Simulation summary

With DFT (r2SCAN), we obtain for beta-dibarium titanate a nearest neighbours (Ti–O) of 1.79 Å and a nearest neighbours (Ba–O) of 2.55 Å. Calculations on a (001) slab of tetragonal MgLaGe (P4/nmm, tetragonal) (terminated by La over Ge) with DFT (r2SCAN) yield an outer atoms move out from slab middle (La) of -0.02 Å.